First-principles data

compound, case, theory, remark, length of the As-H bond before it breaks [Å]
otherwise clean GaAs(001)-c(4×4)β, "reaction H* → H(g) (desorption of a radical) at a surface As atom, a neighbouring As bears nothing, the dimer is the middle one of its block, 1.28 nm² cell", r2SCAN+rVV10, includes a rearrangement of the surface; the surface rearranged as it relaxed, 1.53